First-principles data

Task: estimate the DFT-PBEsol result for Cs4F2ICl (P4/m) (remark: doubtful: the cell and its end members may not have kept one structure).
Answer: energy of mixing from Cs2FI and Cs2FCl in the P4/mbm structure 7.940 meV/atom